DFT results

Compound, Space group, System, experimental value, Theory, Remark, Electron band mass [m_0]
Ga₂AlP₃, P3m1, -, -, PBEsol, -, 0.36
ordered Mg₀.₅Zn₀.₅F₂, Cmmm, -, -, LDA, -, 0.49
Hf₂SnSiO₈, I4̄m2, -, -, r2SCAN, -, 0.59
InAlO3, R3m, -, -, WC, -, 0.26
CsLuZr2O6, Amm2, at 1.5 GPa, -, r2SCAN, -, 1.19
W2Mo2S5Se3, Pm, -, -, GLLB-SC, -, 0.65
Pb₃Tl₂O₅F₂, I4/mmm, cell parameters taken from Pb₃In₂O₅F₂, -, PBEsol, doubtful, 0.35
GeSi2O6, C2, +2.4% uniaxial strain along [100], -, PW91, -, 0.54
ordered GeSe₀.₅Te₀.₅, -, "isolated sheet, +3% in-plane biaxial strain", -, rev-vdW-DF2, -, 0.26
cubic PbHfO₃, Pm3̄m, -, -, PBEsol, -, 0.26
Ba₂SrTi₃O₉, Pm, "(001) biaxial strain, ε∥ = +2.4%, ε⊥ = 0", -, PBEsol, -, 0.73
MgZnSe2, P3m1, -, -, PBE, -, 0.14
rock-salt AgCl, -, "uniaxially strained by +1.5% along [110], zero transverse strain", "unstrained AgCl (Fm-3m): electron mass 0.431 m_e (polaron mass, low temperature, cyclotron resonance)", LDA, -, 0.25
wurtzite MgTe, -, "uniaxially strained by +3% along [11̄00], zero transverse strain", -, LDA, -, 0.16
SnGeSi4N8, Pm, -1.5% biaxial strain in the (001) plane, -, GFN1-xTB (tight binding), -, 1.49
Rb₄SnS₄, P4̄3m, -, -, LDA, -, 0.44
HfTiN2O, Cm, +3.38% shear strain between [100] and [010], -, PBEsol, "doubtful: the cells may differ in a second way, such as a distortion that only some of them made, so their differences needn't come from the stated change", 2.00
ordered In₀.₃₇₅Ga₀.₆₂₅Se, -, isolated sheet, -, PBE, -, 0.16
ordered Sc₀.₅Ga₀.₅N, R3̄m, -, -, PBEsol, -, 0.49
ordered WS₁.₅Se₀.₅, P3m1, uniaxial [112̄0] strain of +3%, -, PBE+D3(BJ), -, 0.43
YScGa₂N₄, R3̄m, -, -, LDA, -, 0.30
Ga5PAs4, R3m, +1% biaxial strain in the (0001) plane, -, PBEsol, -, 0.02
Zr₂GeSiO₈, I4̄, uniaxial [001] strain of -2.4%, -, PBE, -, 1.66
Sn₃GeSi₂N₈, Pm, -2.4% biaxial strain parallel to (001), -, PBEsol, -, 0.24